* tetragonal GeP, neutral phosphorus interstitial, P-rich case, periodic cell with 32 atoms: HSE06 hybrid DFT (remark: doubtful: it includes the strain energy of another functional's geometry) energy of formation 2.7 eV
* hexagonal Pt2YbB [P6222], neutral ytterbium vacancy defect, 36-atom cell, chemical potentials of the pure elements: SevenNet-0 (machine-learned potential) energy of formation 3.3 eV